Calculated properties

r²SCAN run on Ta2W3Ge5Si5 (space group Cm, No. 8), uniaxial ε_[010] = -3.6%, ε⊥ = 0 finished: DOS near EF (about ±0.4 eV) = 0.233 states/eV per atom
PBE run on Ta2CN (space group Pmmm) finished: DOS near EF (about ±0.4 eV) = 0.365 states/eV per atom
PBE+D3(BJ) run on NbSSe (space group P3m1, No. 156) (remark: doubtful) finished: DOS near EF (about ±0.4 eV) = 0.699 states/eV per atom
PBEsol run on HfV3Nb2N6 (space group P3m1, No. 156) finished: DOS near EF (about ±0.4 eV) = 0.634 states/eV per atom
PBE run on ZrTa3Nb4N8 (space group P3m1, No. 156), pressurized to 9 GPa finished: DOS near EF (about ±0.4 eV) = 0.229 states/eV per atom
r²SCAN run on LuW6Sn6 (space group P6/mmm, No. 191) finished: DOS near EF (about ±0.4 eV) = 0.484 states/eV per atom
PBE run on filled skutterudite SrFe4Sb12 (remark: doubtful) finished: DOS near EF (about ±0.4 eV) = 0.524 states/eV per atom, spin polarization P close to the Fermi level = -63.78 %
r²SCAN run on W6AlSiC4 (space group P-6m2, No. 187) finished: DOS near EF (about ±0.4 eV) = 0.586 states/eV per atom
PBE run on InLiO (space group P4_222, No. 93), pressurized to 4 GPa finished: DOS near EF (about ±0.4 eV) = 0.309 states/eV per atom
LAK run on HfZrN (space group Pm, No. 6) finished: DOS near EF (about ±0.4 eV) = 0.390 states/eV per atom
PBEsol run on Sn3Si3C4Ge2 (space group P3m1), +1% uniaxial strain along [1-100] finished: DOS near EF (about ±0.4 eV) = 0.157 states/eV per atom
PBEsol run on W5GeSi9 (space group Imm2, No. 44), -1.2% uniaxial deformation along [010] finished: DOS near EF (about ±0.4 eV) = 0.146 states/eV per atom, strain energy = 2.454 meV per atom, uniaxial stress (+ tensile, − compressive) = -4.661 GPa
revTPSS run on Hf8C5 (space group R-3m, No. 166) finished: DOS near EF (about ±0.4 eV) = 0.401 states/eV per atom
GFN1-xTB (tight binding) run on Ge5CSi10 (space group P1, No. 1) finished: DOS near EF (about ±0.4 eV) = 0.278 states/eV per atom
PBE run on In4AlGa3N7Sb (space group Pm, No. 6) finished: DOS near EF (about ±0.4 eV) = 0.075 states/eV per atom
PBEsol run on CoNi3Si8 (space group P4/mmm, No. 123) finished: DOS near EF (about ±0.4 eV) = 0.214 states/eV per atom